- SnFe$_{3}$ (space group Pmmn, #59): r²SCAN imaginary part of the interband dielectric function at 3 eV 15, imaginary part of the interband dielectric function at 5 eV 7.2
- PtWTi$_{2}$ (space group P4/mmm, #123): r²SCAN imaginary part of the interband dielectric function at 3 eV 13, imaginary part of the interband dielectric function at 5 eV 14
- Nb$_{4}$BTe$_{5}$ (space group C2/m, #12): r²SCAN imaginary part of the interband dielectric function at 0.5 eV 24, imaginary part of the interband dielectric function at 0.75 eV 19, imaginary part of the interband dielectric function at 1 eV 20, imaginary part of the interband dielectric function at 1.25 eV 23, imaginary part of the interband dielectric function at 1.5 eV 17, imaginary part of the interband dielectric function at 2 eV 12
- Sc$_{5}$YAs$_{6}$ (space group C2/m, #12): r²SCAN imaginary part of the interband dielectric function at 3 eV 12, imaginary part of the interband dielectric function at 5 eV 7.8
- CuYGe$_{2}$ (space group P2$_{1}$/m, #11): r²SCAN imaginary part of the interband dielectric function at 3 eV 17, imaginary part of the interband dielectric function at 5 eV 9.6
- CaZnBi2 (space group I4/mmm): r2SCAN+rVV10 imaginary part of the interband dielectric function at 0.5 eV 26, imaginary part of the interband dielectric function at 0.75 eV 19, imaginary part of the interband dielectric function at 1 eV 8.6, imaginary part of the interband dielectric function at 1.25 eV 5.3, imaginary part of the interband dielectric function at 1.5 eV 6.9, imaginary part of the interband dielectric function at 2 eV 14
- Ti$_{3}$NiS$_{6}$ (space group R$\bar{3}$, #148): r²SCAN imaginary part of the interband dielectric function at 0.5 eV 29, imaginary part of the interband dielectric function at 0.75 eV 16, imaginary part of the interband dielectric function at 1 eV 11, imaginary part of the interband dielectric function at 1.25 eV 12, imaginary part of the interband dielectric function at 1.5 eV 13, imaginary part of the interband dielectric function at 2 eV 9.4
- Ga$_{2}$Au$_{5}$Cu (space group Pbam, #55): r²SCAN imaginary part of the interband dielectric function at 0.5 eV 131, imaginary part of the interband dielectric function at 0.75 eV 67, imaginary part of the interband dielectric function at 1 eV 38, imaginary part of the interband dielectric function at 1.25 eV 30, imaginary part of the interband dielectric function at 1.5 eV 26, imaginary part of the interband dielectric function at 2 eV 19